## 4H-silicon carbide, nearest-neighbor Si_{C}–Si_{C} pair, 4H polytype, charge +1, spin 1/2, on the hexagonal site of C and the hexagonal site of C, about Cs symmetry, nucleus: Si with 3 C at 1.86 to 1.87 Å and 1 Si at 2.22 Å, 2.22 Å from the atom with the most spin, mean of 2 alike
HSE06 results
remark: the isotropic part lacks core polarization
weakest principal silicon-29 hyperfine coupling: -32.0 MHz
²⁹Si A-tensor principal component of second-largest magnitude: -33.4 MHz
²⁹Si principal hyperfine coupling constant of largest magnitude: -80.7 MHz